{"formula": "[Cu(C₃H₂O₄)(OH)]²⁻(aq)", "case": "T-shaped, singlet, ligand bound by 2 carboxyl O; ligand, in any protonation state: malonate", "xc": "ωB97M-V/SMD//B3LYP-D4 with no outer waters", "intrinsic atomic orbital charge on Cu [e]": 0.68, "intrinsic atomic orbital charge on the malonate ligand [e]": -1.85, "intrinsic atomic orbital charge on the hydroxide ligand [e]": -0.83, "intrinsic atomic orbital charge on the most positive H [e]": 0.365}
{"formula": "water-solvated [Cu(OH)₂(H₂O)₃] complex", "case": "square pyramidal, doublet", "xc": "ωB97M-V/SMD//B3LYP-D4 with no outer waters", "intrinsic atomic orbital charge on Cu [e]": 1.42, "mean intrinsic atomic orbital charge per water ligand [e]": 0.06, "mean intrinsic atomic orbital charge per hydroxide ligand [e]": -0.80, "intrinsic atomic orbital charge on the most positive H [e]": 0.430, "spin population on Cu": 0.75}
{"formula": "water-solvated [Cu(C₃H₂O₄)(H₂O)₃] complex", "case": "square pyramidal, doublet, ligand bound by 2 carboxyl O; ligand, in any protonation state: malonate", "xc": "ωB97M-V/SMD//B3LYP-D4 with no outer waters", "intrinsic atomic orbital charge on Cu [e]": 1.43, "intrinsic atomic orbital charge on the malonate ligand [e]": -1.65, "mean intrinsic atomic orbital charge per water ligand [e]": 0.07, "intrinsic atomic orbital charge on the most positive H [e]": 0.441, "spin population on Cu": 0.75}
{"formula": "[Cu(NH₃)(H₂O)₂]⁺ in aqueous solution", "case": "distorted T-shaped, singlet", "xc": "ωB97M-V/SMD//B3LYP-D4 with no outer waters", "intrinsic atomic orbital charge on Cu [e]": 0.72, "intrinsic atomic orbital charge on the ammonia ligand [e]": 0.15, "mean intrinsic atomic orbital charge per water ligand [e]": 0.06, "intrinsic atomic orbital charge on the most positive H [e]": 0.441}